DFT results

DFT-r2SCAN predicts that Zr-doped Σ3 (111)[1-10] symmetric tilt grain boundary of fcc Cu (most stable site, one solute atom per 0.66 nm²) has a shortest Zr-Cu distance from the solute of 2.62 angstrom, a Bader charge of the Zr solute of 1.51 e and a Voronoi cell volume of the Zr solute of 12.9 Å³.